Computed values

According to r2SCAN meta-GGA, Ti diffusion along the Σ5 (310)[001] symmetric tilt grain boundary in bcc Mo (remark: this method missed its lab check) has a migration barrier of the pair of substitutional Ti and a vacancy on Mo sites (along [001]) of 1.71 eV, a migration barrier of the pair of substitutional Ti and a vacancy on Mo sites (along [1-30]) of 1.72 eV, a migration barrier of the Ti interstitial or interstitialcy (along [001]) of 0.86 eV and a migration barrier of the Ti interstitial or interstitialcy (along [1-30]) of 1.23 eV.